DFT results

Q: What does r2SCAN+rVV10//rev-vdW-DF2 give for BCo (Pnma, No. 62) (remark: not checked against measurements)?
A: The formation energy is -0.31 eV/atom.

Task: estimate the optB88-vdW//rev-vdW-DF2 in VASP result for Ni2Si (Pnma).
Answer: formation energy -0.47 eV/atom
As measured, Ni2Si (Pnma) has a formation enthalpy of -33.5 kcal/mol (298 K, listed as formation energy).

Q: What does optB86b-vdW on r2SCAN geometries give for WSi2 (I4/mmm)?
A: The formation energy is -0.31 eV/atom.
In the lab, WSi2 (I4/mmm) shows a formation enthalpy of -22.2 kcal/mol (298 K, listed as formation energy).

Q: What does RPBE//rev-vdW-DF2 give for PTi2 (P-62m, No. 189) (remark: not checked against measurements)?
A: The formation energy (from solid Ti and black phosphorus) is -1.05 eV/atom.